* Cs3PSe4 (space group Pnma): r2SCAN+rVV10 volume 37 Å³/atom
* orthorhombic C4 Er2 Fe1 (space group Ibam): r²SCAN maximum atomic-sphere spin moment excluding 4f moments 0.50 μ_B
* PuOF2 (space group C2/c): r2SCAN+U spontaneous magnetization 0.72 T
* orthorhombic C2 Mo1 U1 (space group Pnma): r²SCAN absorption cross section per particle volume (C_abs/V) for a small sphere immersed in water, 400 to 700 nm 12 μm²/μm³, absorption cross section per particle volume (C_abs/V) for a small sphere immersed in water, 700 to 1350 nm 4.7 μm²/μm³